clean (0001) surface of cobalt, reaction Ru(EtCp)(NC4H4) → C11H12NRu* + H* (by C-H scission; Ru(EtCp)(NC4H4) = (ethylcyclopentadienyl)(pyrrolyl)ruthenium), 0.84 nm² supercell by r2SCAN+rVV10 (remark: this method missed its lab check on barriers; a higher saddle may lie on the way; crowded by its periodic images; the adsorbed molecule has a nearly broken bond) => activation barrier from the adsorbed state 1.29 eV